DFT results

HSE06 on r2SCAN geometries gives an In atom (bonded to 6 O; 2.74 Å from the defect) at interstitial H (charge +1; as a hydroxyl; nearest metals Zn at 2.3 Å, In at 2.6 Å, In at 2.7 Å, In at 2.8 Å and In at 2.8 Å) in amorphous ternary oxide containing indium and zinc in a mole ratio of 2 to 1 (remark: such values missed their lab check, which had only other elements; a learned potential made the glass; the sign means little, as η is near 1) a C_Q(¹¹⁵In) of -222 MHz.

HSE06 gives interstitial Cl diffusion in anatase (TiO2) (path: the lowest for long-range travel within one plane, charge -1) (remark: a rival form or path lies close; not checked against measurements) a volume of migration, defined as +∂E_m/∂p of -5.1 Å³, a ∂E_m/∂ε_biax in the (001) plane, tensile strain positive of -88 meV/%, a minimum strain derivative of the migration barrier over orientations, uniaxial stress along [100] (tensile strain positive) of -98 meV/% and a largest (most positive) strain coefficient of the migration energy among orientations, under uniaxial tension along [100] of 28 meV/%.

r2SCAN+rVV10 gives HfCl4 adsorbed on a full inhibitor layer of iodoethane (bound by EtI → C2H4* + I* + ½ H2; 2.5 per nm²) on bare Ru(0001) (1.57 nm² cell) (remark: the inhibitors move aside, over an unknown barrier) a shortest Cl–Ru distance between the molecule and the surface (Cl in the molecule, Ru in the surface) of 2.45 Å, a shortest Hf–Ru distance between the molecule and the surface (Hf in the molecule, Ru in the surface) of 2.96 Å, a height of the precursor's Hf relative to the undisturbed layer's topmost non-H atom of 0.5 Å and a net Bader charge on the adsorbed molecule of -0.29 e.

r2SCAN-D4//ωB97X-D3(BJ) gives the gas-phase silylation reaction SiBr4 + SiH4 → SiH3SiBr3 + HBr (remark: not checked against measurements) a ΔH‡ (298 K, singlet path, vs. separated reactants) of 226.2 kJ/mol.